r2SCAN with HSE06 band edges gives V$_{\mathrm{S}}$ in AgCu$_{2}$PS$_{4}$ (space group No. 31) (Wyckoff site 4b, x = 0.22, y = 0.66, z = 0.63, growth conditions minimizing the defect formation energy) (remark: further charges may be stable) a formation energy with Fermi level in mid gap of 1.12 eV.